When monoclinic GaSr₂SbP [P2₁/m, monoclinic] is calculated with DFT (r2SCAN), the formation energy is -0.98 eV per atom.
When the (11-20) surface of Ti3TaGa2C2 [P3m1] (6.1 Å film) is calculated with DFT (r2SCAN), the surface energy is 2.57 J/m².
When substitutional iron on the iridium site (FeIr) in ullmannite-type IrSbSe (on 1 of 8 sublattice sites) is calculated with DFT (LDA) (remark: doubtful: it includes the strain energy of another functional's geometry), the substitution energy is 1.11 eV.
We ran DFT (r2SCAN) on substitutional silver on the gold site (AgAu) in tetragonal intermetallic BaAu₂Ga₂ [I4/mmm, tetragonal] (on 1 of 10 sublattice sites) and found that its substitution energy is 0.88 eV.
We ran hybrid DFT (HSE06) on a neutral gallium antisite on the antimony site (GaSb) (site 4 of 6) in monoclinic indium gallium aluminum antimonide InGaAl₄Sb₆ [Pm, monoclinic] (48-atom supercell) (remark: doubtful: the k-mesh, or the interpolation on it, may be too coarse) and found that its theoretical widest gap near the Fermi level is 1.020 eV.
When a (010)-oriented surface of orthorhombic strontium gold antimonide Sr₂Au₂Sb [Immm, orthorhombic] (t_film = 9.9 Å) is calculated with mBEEF (remark: doubtful), the density of states within about 0.2 eV of the Fermi level is 0.356 states/eV per atom.
When a (100)-oriented surface of tetragonal intermetallic BaAu₂InBi [I4̄m2, tetragonal] (t_film = 9.4 Å) is calculated with r²SCAN+D3(BJ)-ATM+SOC (remark: doubtful: it includes the strain energy of another functional's geometry), the surface energy is 0.71 J/m².
We ran PBEsol+DMFT on the (110) surface of ScNiCu [I4mm] (11.3 Å film) and found that its largest lasting moment of a d shell in the paramagnet is 0.093 μB, its largest instantaneous moment of a d shell is 0.993 μB and its mass enhancement of the quasiparticles is 1.128.
We ran vdW-DF2 on rhombohedral intermetallic Sc₂Hf₂Zr [R3̄m, rhombohedral] and found that its density of states within about 0.4 eV of the Fermi level is 1.542 states/eV per atom.
We ran DFT (PBEsol) on a (112̄0)-oriented surface of trigonal HgCdSSe [P3m1, trigonal] (t_film = 8.5 Å) and found that its surface energy is 0.24 J/m².
We ran r²SCAN+D3(BJ) on substitutional rhodium on the arsenic site (RhAs) (6-fold site) in monoclinic diarsenic triselenide [C2/m, monoclinic] (on 1 of 12 sublattice sites) and found that its theoretical widest gap near the Fermi level is 0.806 eV and its theoretical gap between filled and empty levels is 0.806 eV. Measurements on undoped As2Se3 (amorphous) find an optical gap of 1.76 eV (298 K, Tauc gap).
When substitutional germanium on the arsenic site (GeAs) (site 2 of 2) in monoclinic Nb₄AsP₃ [Cm, monoclinic] (on 1 of 4 sublattice sites) is calculated with DFT (PBEsol), the density of states within about 0.4 eV of the Fermi level is 0.372 states/eV per atom.
We ran DFT (LDA) on tetragonal Al₂In₂CaSrSe₈ [P422, tetragonal] (remark: doubtful: it includes the strain energy of another functional's geometry) and found that its formation energy is -1.14 eV per atom.
When a neutral copper monovacancy (VCu) (next to 4 Cu, 4 Mg and 4 Pd) in orthorhombic intermetallic Mg₂Pd₃Cu₃ [Pmmm, orthorhombic] (32-atom supercell) is calculated with BEEF-vdW, the density of states within about 0.4 eV of the Fermi level is 0.267 states/eV per atom.
When a neutral nickel antisite on the platinum site (NiPt) in tetragonal intermetallic Fe₃PtNi₄ [I4/mmm, tetragonal] (32-atom supercell) is calculated with DFT (r2SCAN), the density of states within about 0.4 eV of the Fermi level is 0.611 states/eV per atom, the spin polarisation near the Fermi level is -56.04 %, the net spin moment of the cell is 50.64 μB and the largest spin moment on one atom is 3.186 μB.
We ran DFT (r2SCAN) on orthorhombic intermetallic Ta₆WMo₅ [Immm, orthorhombic] and found that its volume is 16.7 Å³ per atom.